m-zirconia, vacant Zr site (Va_Zr), charge -3, spin 1/2, about C1 symmetry, nucleus: Zr with 7 O at 1.96 to 2.32 Å, 4.68 Å from the atom with the most spin by PBEsol on HSE06 geometries (remark: this charge is never the stable one; the isotropic part lacks core polarization) → Zr-91 spin-dipolar hyperfine constant A_dip (A∥ = A_iso + 2A_dip) -0.58 MHz